DFT (r2SCAN) predicts that Ga2InP2Sb (010) (Imm2) (10.3 Å thick film) has a valence band maximum below the vacuum level of 4.52 eV.

DFT (r2SCAN) gives CaO8Ti2W (110) (C2/m) (14.1 Å thick film) a valence band maximum below the vacuum level of 7.85 eV.

DFT (PBEsol) predicts that AsIn3NSb (010) (Cm) (4.1 Å thick film) has a valence band maximum below the vacuum level of 5.15 eV.

DFT (r2SCAN) predicts that AuSbSe3Sr (010) (P21/m) (8.0 Å thick film) has a valence band maximum below the vacuum level of 5.11 eV.

DFT (LDA) predicts that AsCa2H (100) (P4/nmm) (4.4 Å thick film) has a valence band maximum below the vacuum level of 3.91 eV.

rVV10 predicts that a sheet of HgTeSe2 (C2/m) (5 layers) has a valence band maximum below the vacuum level of 5.12 eV.

hybrid DFT (HSE06) gives scheelite-type O4ScV (001) (13.2 Å thick film) a valence band maximum below the vacuum level of 8.92 eV.

HSEsol+SOC gives a (11-20) film of MgLa2HfO6 (about 11 Å thick, with S for the outermost O) a valence band maximum below the vacuum level of 7.73 eV.

DFT (PBEsol) gives Al2BaTe4 (101) (P4/nbm) (13.1 Å thick film) a valence band maximum below the vacuum level of 5.27 eV.

hybrid DFT (HSE06) predicts that the (001) surface of V2TiO5 (Cmcm) (14.6 Å film) has a valence band maximum below the vacuum level of 4.84 eV.

DFT (r2SCAN) gives Cd4SeTe4Zn (11-20) (R3m) (4.5 Å thick film) a valence band maximum below the vacuum level of 5.71 eV.

DFT (PBEsol) predicts that BaF5IPb2 (100) (P4/nmm) (9.0 Å thick film) has a valence band maximum below the vacuum level of 6.35 eV.